Simulation summary

With r²SCAN, we obtain for Rb2LiGaF6 (P4/mmm, No. 123) an electronic permittivity of 2.17, a lowest optical vibration at Γ of -31 cm⁻¹ and a highest vibration at Γ, with the longitudinal shift of 555 cm⁻¹.
Calculations on Pd4HgIn3 (Im-3m, No. 229) with r²SCAN yield a theoretical band gap of 0.0 eV.
With PBEsol, we obtain for SrIn (Pm-3m, No. 221) (wavelength: 532, thickness: 10) a chroma C* of 3, a share of sunlight that a flat surface absorbs of 34 %, a transmittance of daylight through a film 10 nm thick of 28 %, a width of the hyperbolic range of photon energy of 0.00 eV and a contrast of the reflectance between polarisations at 532 nm of 0 points.
With r²SCAN+rVV10, we obtain for Mg2ZnCl6 (P-31m, No. 162) a net magnetic moment of 0.0 μB per atom.